[r²SCAN] a-Ga-Zn-O (cation ratio Ga:Zn = 1:1), Ga atom (bonded to 4 O at 1.80 to 1.88 Å), quenched structure 3, no defects (remark: such values missed their lab check; a learned potential made the glass): NQCC C_Q for Ga-71 = 13.9 MHz, quadrupolar asymmetry parameter η_Q = 0.84
[LC-ωPBE-D3(BJ)/SMD//B3LYP-D4] H₃O⁺-mediated Ga–O bond hydrolysis in GaCl₂(H₂O)–OGa(OH)₂(H₂O) (Ga₂O₃ cluster model) in aqueous solution, explicit solvation by 3 extra waters, 1 molar etchant, hydrolytic mechanism (remark: this method missed its lab check; the change with temperature is unreliable; the metal has fewer neighbors than in many solids, so may react far more easily than its film; the metal may hold too few waters; ωB97M-V's barriers on metals are below measured ones; forms with a further bridge, which can be much lower, were left out): log10 of the Eyring rate constant per bond (s⁻¹) at 80 °C and 1 M etchant = 8.0, log10 of the Eyring rate constant per bond (s⁻¹) at 160 °C and 1 M etchant = 6.8
[r²SCAN] amorphous Ga-Zn oxide (Ga:Zn = 2:1), O atom (bonded to 2 Ga and 1 Zn; 3.29 Å from the defect) at an O vacancy holding two H (charge 0; as two H on metals; the missing O was bonded to 3 Ga; nearest metals Ga at 1.8 Å, Ga at 2.1 Å, Ga at 2.2 Å, Zn at 3.4 Å and Ga at 3.5 Å) (remark: such values missed their lab check; a learned potential made the glass): C_Q(¹⁷O) = 5.29 MHz, quadrupolar asymmetry parameter η_Q = 0.49
[r²SCAN+rVV10 on r²SCAN geometries] Ru (P6₃/mmc, #194), cleavage fracture on a (0001) plane decorated with Pt_Ru substitutional defects, 3.95 Pt atoms/nm² (1 per 4 primitive surface cells), charge-neutral supercell, cleaved between atomic layers 2.13 Å apart (remark: not checked against measurements): W_sep(with Pt) − W_sep(pure) per Pt atom for rigid cleavage = -0.87 eV, ideal cleavage strength (rigid separation, estimated at the opening where the r2SCAN stress peaks) = 39.7 GPa, relative change in cohesive strength vs. the pure crystal (estimated at the r2SCAN peak-stress separation) = -5.5 %